Simulation summary

PET-OMat-S (machine-learned potential) run on ScBiSb2Se6, Cd substituting for Sc in a sheet, 1 in 4 finished: substitution energy = 3.08 eV
PBEsol run on GdN in Fm-3m, (110) surface, 7.0 Å film finished: ionization potential = 2.17 eV
PBEsol run on trigonal Zn2SSe(11-20) surface in P3m1, 7.8 Å slab finished: mean distance to the nearest neighbour = 2.302 Å, distance between the film's outermost nuclei = 6.392 Å, shortest distance between two atoms = 2.241 Å
PBE run on orthorhombic NbIrGe(001) surface in Pnma, 11.2 Å slab finished: surface energy = 2.29 J/m²
PBEsol run on monoclinic Na3AgSb4Se7S in Cm (remark: doubtful: the gap is so narrow that the bands may be inverted) finished: hole mass (harmonic mean over directions) = 0.548 m_e
PBE+SOC run on B1 InN(001) surface, 14.1 Å slab finished: work function = 4.18 eV
PBE+D3 run on monoclinic Cd3HgSe4 in Pm (remark: doubtful: the gap is so narrow that the bands may be crossed or inverted) finished: calculated band gap = 0.12 eV
HSE06@PBE run on antifluorite Rb2Se in Fm-3m finished: calculated smallest direct gap = 3.076 eV
PBEsol run on rhombohedral Ba2SrZr2Nb2O12 in R-3m (remark: doubtful: the cell and its end members may not have kept one structure) finished: energy of mixing from Sr3Zr2Nb2O12 and Ba3Zr2Nb2O12 in the R-3m structure = -1.564 meV/atom
PBE run on trigonal Pt2Rh(0001) surface in P-3m1, 20.4 Å slab finished: density of states within about 0.2 eV of the Fermi level = 1.950 states/eV per atom
PBEsol run on orthorhombic YAlO3 in Imma finished: energy of formation = -3.58 eV per atom [observed: YAlO3 (perovskite, Pnma): formation enthalpy = -1813.4 kJ/mol, or -3.7589 eV/atom (298 K)]
PBEsol run on TaNb3C4 in P-6m2 finished: density of states within about 0.4 eV of the Fermi level = 0.394 states/eV per atom
revPBE+D3(BJ) run on BiSbTe3, neutral Te vacancy defect (next to 1 Bi and 2 Sb) in a sheet, 20 atoms/cell (remark: doubtful) finished: ionization potential = 4.51 eV
PBE run on rhombohedral Al2PAs in R3m, neutral P vacancy defect (site 2 of 2), 32 atoms/cell (remark: doubtful) finished: net spin moment of the cell = 0.122 μB, largest spin moment on one atom = 0.009 μB
HSE06@PBE run on Ta2O5 in Pmmn, (010) surface, 19.7 Å film finished: ionization potential = 6.84 eV
PBE run on Y2PdNiBi2 in R3m, neutral Bi vacancy (4-fold site), 24-atom cell finished: calculated gap between filled and empty levels = 0.000 eV
PBE0 run on rock-salt ScN in Fm-3m, (001) surface, 15.8 Å film finished: electron affinity = 2.82 eV
PET-OMAD-S (machine-learned potential) run on ZrW2TiC4 in C2/m finished: energy of formation = -0.50 eV per atom
PBE+D3(BJ) run on rhombohedral Bi2Te3 in R-3m, atomically thin sheet, 2 monolayers finished: electron affinity = 4.41 eV [observed: Bi2Te3 (R-3m): electron affinity = 5.2 eV]
LDA run on 1T-PtSe2 in P-3m1 finished: density of states within about 0.2 eV of the Fermi level = 0.256 states/eV per atom
PBE run on trigonal GaAlP2 in P3m1, neutral Ga vacancy defect, 36-atom simulation cell, with respect to the elemental phases (remark: doubtful: it includes the strain energy of another functional's geometry) finished: defect formation energy = 4.26 eV
PBEsol run on Al4As3P in P-43m finished: hole mass (harmonic mean over directions) = 0.254 m_e, shear modulus (Hill average) = 41.13 GPa, Young's modulus (Hill average) = 104.5 GPa, highest zone-centre vibration of the computed cell = 395.7 cm⁻¹, energy of mixing from AlAs and AlP in the F-43m structure = 5.167 meV/atom, Poisson's ratio (Hill average) = 0.271
PBEsol run on tetragonal AlGaB2As4 in P-42m (remark: doubtful) finished: static permittivity = 13.8
MACE-MPA-0+D3(BJ) (machine-learned potential) run on Mo4S2Se5Te in P3m1, P substituting for S (site 1 of 2), 1 in 6 finished: substitution energy = 1.60 eV